DFT results

- P6/mmm VB2(10-11) on Fm-3m Au(111), fit 2: r²SCAN+rVV10 work of separation 2.21 J/m², shortest distance across 2.20 Å, contact potential -0.433 eV
- Pm-3m Mg3NF3(100) on P63/mmc BN(0001): r²SCAN+rVV10 work of separation 0.405 J/m², shortest distance across 1.65 Å, interface dipole -0.434 eV
- Na$_{2}$Se(111) [Fm$\bar{3}$m] covered by In$_{4}$Sn$_{3}$O$_{12}$(001) [P$\bar{1}$]: r²SCAN+rVV10 work of separation 1.04 J/m², shortest distance across 2.17 Å, interface dipole 2.34 eV
- PbSe(110) [Fm$\bar{3}$m] covered by Sc$_{4}$C$_{3}$(110) [I$\bar{4}$3d]: r²SCAN+rVV10 work of separation 2.07 J/m², shortest distance across 2.29 Å, interface dipole -1.62 eV